Simulation summary

Calculations on amorphous Al37Hf35La28 oxide with r²SCAN+rVV10 (remark: a learned potential made the glass) yield a density of 6.444 g/cm³, a Young's modulus E of 112 GPa, a ⟨CN_cation⟩ of 5.80, a mean nearest-neighbour bond distance of 2.164 Å and a formation energy of -3.57 eV/atom.
Calculations on amorphous Ti69Al23Ta8 oxide with r²SCAN+rVV10 (remark: a learned potential made the glass) yield a density of 4.288 g/cm³, a Young's modulus E of 137 GPa, a ⟨CN_cation⟩ of 5.52, a mean nearest-neighbour bond distance of 1.927 Å and a formation energy of -3.25 eV/atom.
With r2SCAN, we obtain for amorphous aluminum zirconium oxide (Al0.59Zr0.41O1.705) (remark: a learned potential made the glass) a DC dielectric constant of 15.2.
With r²SCAN with HSE06's shift, we obtain for a-(Hf0.86Ti0.09Si0.05)O2 (remark: a learned potential made the glass) a theoretical optical gap E_opt from Tauc extrapolation of 4.49 eV and a refractive index at 633 nm of 2.092.
Calculations on amorphous Ge50Sb11Se39 with r²SCAN with HSE06's shift (remark: a learned potential made the glass; this method failed a lab check: Tauc gap, between like materials) yield a theoretical optical gap E_opt from Tauc extrapolation of 0.600 eV.
With r2SCAN, we obtain for amorphous Sb17Ge9Se74 (remark: a learned potential made the glass) a DC dielectric constant of 15.2.
Calculations on amorphous tantalum hafnium zirconium oxide (Ta0.72Hf0.14Zr0.14O2.36) with r2SCAN (remark: a learned potential made the glass) yield a DC dielectric constant of 19.5.
With HSE06, we obtain for amorphous As24Si11.5Ga11Se53.5 (remark: a learned potential made the glass) a theoretical bandgap without tail states of 2.36 eV.
With r²SCAN with HSE06's shift, we obtain for a-Ta-Te-O (cation ratio Ta:Te = 17:83) (remark: a learned potential made the glass) a theoretical optical gap E_opt from Tauc extrapolation of 3.79 eV and a refractive index at 633 nm of 2.179.
With r2SCAN, we obtain for amorphous hafnium silicon aluminum oxide (Hf0.71Si0.17Al0.12O1.94) (remark: a learned potential made the glass) a DC dielectric constant of 14.1.
With r2SCAN, we obtain for a-Te-Ge-In-S (24 at.% Ge, 19 at.% In and 6 at.% S, balance Te) (remark: a learned potential made the glass) a DC dielectric constant of 27.0.
With r2SCAN, we obtain for amorphous Al27Mg25Si25P23 oxide (remark: a learned potential made the glass) a DC dielectric constant of 6.11.
With r2SCAN, we obtain for Ni-Zn amorphous alloy (35 at.% Zn, balance Ni) (remark: a learned potential made the glass) a density of 8.704 g/cm³, a mean coordination number (MCN) of 12.2, a mean nearest-neighbour bond distance of 2.521 Å and a formation energy of -0.0207 eV/atom.
Calculations on a-Se-Ge (39 at.% Ge, balance Se) with r²SCAN+D3 (remark: a learned potential made the glass) yield a theoretical bandgap without tail states of 1.56 eV.
Calculations on a-Si-Zn-O (cation ratio Si:Zn = 82:18) with r²SCAN+rVV10 (remark: a learned potential made the glass) yield a density of 2.576 g/cm³, a Young's modulus E of 63.8 GPa, a ⟨CN_cation⟩ of 3.98, a mean nearest-neighbour bond distance of 1.681 Å and a formation energy of -2.77 eV/atom.
With r²SCAN with HSE06's shift, we obtain for a-Si22.2Ca21.3O37.8N18.6 (remark: a learned potential made the glass) a theoretical optical gap E_opt from Tauc extrapolation of 4.89 eV and a refractive index at 633 nm of 1.794.
Calculations on a-Si23.5Al15O45.5N16 with r2SCAN (remark: a learned potential made the glass) yield a DC dielectric constant of 6.95.
Calculations on a-Si35.3B7.2O9.8N47.7 with r²SCAN with HSE06's shift (remark: a learned potential made the glass) yield a theoretical optical gap E_opt from Tauc extrapolation of 4.65 eV and a refractive index at 633 nm of 1.935.
Calculations on a-Se-Te-Ge-In (19 at.% Te, 9 at.% Ge and 6 at.% In, balance Se) with r²SCAN+rVV10 (remark: a learned potential made the glass) yield a density of 4.736 g/cm³, a Young's modulus E of 16.0 GPa, a mean coordination number (MCN) of 2.42, a mean nearest-neighbour bond distance of 2.509 Å and a formation energy of -0.0791 eV/atom.
Calculations on amorphous As38Ge25Se37 with r²SCAN with HSE06's shift (remark: a learned potential made the glass; this method failed a lab check: Tauc gap, between like materials) yield a theoretical optical gap E_opt from Tauc extrapolation of 1.29 eV.
With HSE06, we obtain for amorphous Al50La50 oxide (remark: a learned potential made the glass) a theoretical energy gap including band tails of 5.06 eV.
Calculations on a-Ge-Te-Se (34 at.% Te and 31 at.% Se, balance Ge) with r²SCAN with HSE06's shift (remark: a learned potential made the glass; this method failed a lab check: Tauc gap, between like materials) yield a theoretical optical gap E_opt from Tauc extrapolation of 0.699 eV.
Calculations on a-ITZO (Zn:Sn:In = 44:29:27) with r²SCAN with HSE06's shift (remark: a learned potential made the glass) yield a refractive index at 633 nm of 2.100.
Calculations on amorphous As50Sb12Se38 with r²SCAN with HSE06's shift (remark: a learned potential made the glass) yield a refractive index at 1550 nm of 3.417.